Cs2Pt3Se4 [Fmmm] | r²SCAN+rVV10 | V_zz at the Cs nucleus -5.44 ×10²¹ V/m² | EFG asymmetry parameter η at the Cs site 0.53 | magnitude of the Cs quadrupole coupling constant 0.451 MHz | highest ν_NQR(Cs) 0.094 MHz | V_zz at the Se nucleus -5.65 ×10²¹ V/m² | EFG asymmetry parameter η at the Se site 0.16